Simulation summary

According to r2SCAN, O5 Pd2 Y2 (P4$_2$/m, No. 84) has an electron Frohlich coupling of 2.20, an electron polaron binding of 103 meV, an electron polaron mass of 2.4 m_e, a hole Frohlich coupling of 3.01, a hole polaron binding of 142 meV and a hole polaron mass of 5.5 m_e.